Computed values

At the PBEsol+SOC level, YRh$_{2}$Si$_{2}$ (space group I4/mmm, No. 139) (at 2 GPa) shows a mean density of states in a window of roughly ±0.2 eV centred on E$_{F}$ of 0.444 states/eV per atom. According to LDA (VWN), ordered In$_{0.5}$Al$_{0.5}$Sb (space group Cm, No. 8) (+0.5% biaxial strain in the (100) plane) has a mean density of states in a window of roughly ±0.2 eV centred on E$_{F}$ of 0.448 states/eV per atom.